La6AgAuO12 [C2/m] by PBEsol+D3(BJ) (remark: doubtful: it includes the strain energy of another functional's geometry) => formation energy -2.7 eV/atom
AlAu2Hf [P63/mmc, #194], (10-10) slab, slab thickness = 3.8 Å by HISS => calculated band gap 0.0 eV
In3Pd4Mg [I4/mmm, #139], neutral antisite Pd on the In sublattice (Pd_In) (8-fold site), supercell size: 32 atoms by HSE06 => density of states within about 0.4 eV of the Fermi level 0.293 states/eV per atom
Sn3Ge11Si2 [P3m1, #156], neutral Sn vacancy defect (Vac_Sn) (site 2 of 3), pure-element reservoirs, 48-atom supercell by LDA (remark: doubtful: it includes the strain energy of another functional's geometry) => formation energy 2.2 eV
Ti3Se4 [P63/m], Ge substituting for Ti, 1 in 12 by PET-MAD-S 1.6 (machine-learned potential) => substitution energy 3.3 eV
InCuCa [P31m, #157], neutral antisite Cu on the In sublattice (Cu_In), supercell size: 27 atoms by HSE06 => density of states within about 0.4 eV of the Fermi level 0.438 states/eV per atom
TlWO4 [Cmmm, #65] by r2SCAN => volume 14 Å³/atom
ZrBi [P213], neutral Bi vacancy, 32-atom cell, Zr-rich by HSE06 (remark: doubtful: it includes the strain energy of another functional's geometry) => formation energy 1.9 eV
Cd5S2Te3 [Imm2, #44], (100) slab, slab thickness = 4.4 Å by PBEsol => ionization potential 5.6 eV
scheelite SrWO4 [I41/a], Cu substituting for W, 1 in 8 by r²SCAN+rVV10 (remark: doubtful: it includes the strain energy of another functional's geometry) => substitution energy 13.1 eV
SrSi2-type BaSi2, neutral K at an interstitial site (K_i), 24-atom host supercell, Si-rich regime by HSE06 (remark: doubtful: it includes the strain energy of another functional's geometry) => formation energy 4.9 eV
PtSn2 [P21/c] by r2SCAN => lattice constant a 6.918 Å, lattice constant b 6.608 Å, lattice constant c 6.905 Å, density 10.28 g/cm³, mean distance to the nearest neighbour 2.670 Å, β of the conventional cell 117.8 °
hexagonal Fe3Ge, Ru substitutional on Ge (Ru_Ge), 1 in every 6 substituted by LAK => density of states within about 0.4 eV of the Fermi level 0.616 states/eV per atom, spin polarisation near the Fermi level -43.95 %, net spin moment of the cell 49.76 μB, largest spin moment on one atom 2.874 μB
Ti2Ta [P6/mmm], (10-11) surface, 6.8 Å film by PBEsol (remark: doubtful: the cells may differ in a second way, such as a distortion that only some of them made, so their differences needn't come from the stated change) => density of states within about 0.2 eV of the Fermi level 1.983 states/eV per atom
Mg3Ba4 [I4/mmm, #139], (101) slab, slab thickness = 12.5 Å by v2-sregTM => calculated band gap 0.0 eV
SnTiS4 [I-4, #82], Ga substitutional on Ti (Ga_Ti), 1 in every 5 substituted by MACE-MPA-0 (machine-learned potential) => substitution energy 2.0 eV
Zn3CuAg2 [Cmmm, #65] by PET-OMat-S (machine-learned potential) => volume 15 Å³/atom
AlPt2CaSi [P4/nmm, #129], (100) slab, slab thickness = 4.1 Å by N12 (remark: doubtful: it includes the strain energy of another functional's geometry) => surface energy 1.3 J/m2
Ga2BP3 [Cm, #8], (010) slab, slab thickness = 16.3 Å by PBEsol (remark: doubtful: the gap is so narrow that the bands may be crossed or inverted) => calculated band gap 0.1 eV
AlB2-type YB2, F substitutional on B (F_B), 1 in every 36 substituted by r²SCAN+SOC => density of states within about 0.4 eV of the Fermi level 0.301 states/eV per atom
Ga4CuNi2Y [R-3m, #166], (11-20) slab, slab thickness = 10.1 Å by PBEsol => work function 4.3 eV
BiYO2I2 [P4mm, #99] by MACE-MPA-0+D3(BJ) (machine-learned potential) (remark: without LO-TO splitting) => highest zone-center phonon 474 cm-1
Sr2SiGeH12 [R-3m, #166] by PET-OMAD-S (machine-learned potential) => shear modulus (Hill average) 23.19 GPa, Young's modulus (Hill average) 59.01 GPa, elastic constant C11 80.03 GPa, elastic constant C12 27.30 GPa, elastic constant C13 9.42 GPa, elastic constant C33 141.8 GPa
Y5Ge3 [P63/mcm, #193], Hf substitutional on Y (Hf_Y) (8-fold site), 1 in every 20 substituted by OFR2 => density of states within about 0.4 eV of the Fermi level 0.623 states/eV per atom
Nb3WMo2 [Imma], (001) surface, 6.8 Å film by HSE06 => density of states within about 0.2 eV of the Fermi level 0.809 states/eV per atom
FeK2GeTe4 [I-42m, #121], neutral Fe vacancy defect (Vac_Fe), pure-element reservoirs, 32-atom supercell by LDA (remark: doubtful: it includes the strain energy of another functional's geometry) => formation energy 0.3 eV
La3RhPt2Sn3 [P-62m], (10-10) surface, 6.6 Å film by r²SCAN+SOC => work function 2.7 eV
TaTi2Ge2 [P4/mbm, #127], neutral Ta vacancy defect (Vac_Ta), pure-element reservoirs, 30-atom supercell by PBEsol => formation energy 2.9 eV
Al3Ir [Pnma, #62], (100) slab, slab thickness = 10.6 Å by HSE06 => density of states within about 0.2 eV of the Fermi level 0.348 states/eV per atom
alpha-WO3 [P4/ncc, #130], Al substitutional on W (Al_W), 1 in every 8 substituted by r2SCAN => largest spin moment on one atom 1.187 μB
Ge3Si [Pmma, #51], C substitutional on Ge (C_Ge) (site 1 of 3), 1 in every 24 substituted by r2SCAN => lattice constant a 3.917 Å, lattice constant b 3.926 Å, lattice constant c 11.06 Å, mean distance from the doped site to its 4 nearest neighbours 2.100 Å, change in volume per atom -3.586 %
CuRh5Fe4 [P4/mmm, #123], (101) slab, slab thickness = 5.8 Å by r²SCAN+rVV10 => work function 4.2 eV